According to PBEsol, ordered Cd₀.₆Zn₀.₄Se₀.₂Te₀.₈ (R3m, #160) has a lowest optical phonon at the zone centre (negative if imaginary) of 22.85 cm⁻¹, a mean lattice thermal conductivity at 300 K of 4.701 W/(m K), a lattice thermal conductivity across the c axis at 300 K of 4.867 W/(m K) and a mean lattice thermal conductivity at 300 K with a single isotope of each element of 4.797 W/(m K).
According to r2SCAN+D4, SrCdS₂O₈ (R-3, #148) has a mean electron mass of 0.59 m_e.
At the DD-RSH-CAM level, ScHfNbO₆ (P-31c, #163) shows a calculated smallest direct gap of 6.082 eV.
At the PBEsol+DMFT level, Ta2MoC2Si (I4mm) shows a largest lasting moment of a d shell in the paramagnet of 0.130 μB, a largest instantaneous moment of a d shell of 1.720 μB and a mass enhancement of the quasiparticles of 1.043.
According to r2SCAN+D4, SrCu₂SiS₃Se (P1, #1) has a calculated smallest direct gap of 1.756 eV.
At the MN15-L level, GaB₃As₄ (R3m, #160) (P = 10 GPa) shows a density of states within about 0.2 eV of the Fermi level of 0.066 states/eV per atom.
According to TM, ScAg₃As₂O₈ (C2/m, #12) (+1% uniaxial deformation along [010]) has a volume of 13 Å³/atom.
At the HSE06 level, YScZn₂ (P4/mmm, #123) shows a calculated band gap of 0.0 eV.
At the r²SCAN level, NbVO₅ (Ama2, #40) (+2.4% (001) biaxial strain) shows a lattice constant a of 9.699 Å, a lattice constant b of 7.912 Å, a lattice constant c of 7.417 Å, a density of 2.612 g/cm³, a mean distance to the nearest neighbour of 1.703 Å and a shortest distance from V to its first shell of neighbours of 1.702 Å.
At the AM05 level, SrPdSn₃ (I4mm, #107) shows a calculated band gap of 0.0 eV.
According to MACE-MPA-0 (machine-learned potential), Ti₆Ga₂N (I4/mmm, #139) (remark: doubtful) has a lowest optical phonon at the zone centre (negative if imaginary) of 108.0 cm⁻¹.
According to HSE06, ordered CuScSe₀.₅S₀.₅Te (C2, #5) (with the lattice vectors of Cu₂Ga₂SeSTe₂) has a calculated smallest direct gap of 1.800 eV.
At the HSE06 level, CuAgHgSiSeTe₃ (P1, #1) shows a calculated band gap of 0.8 eV.
According to PBEsol, TiNbAl (P6₃/mmc, #194) (strained +2.4% in shear between [11-20] and [1-100]) (remark: without LO-TO splitting) has a top optical phonon of 361 cm-1.
At the HSE06 level, CaMgZnAl (F-43m, #216) (P = 1.5 GPa) shows a lowest optical phonon at the zone centre (negative if imaginary) of 120.9 cm⁻¹.
At the GAM level, Sc₂Ag₃ (I4/mmm, #139) (remark: without LO-TO splitting) shows a top optical phonon of 205 cm-1.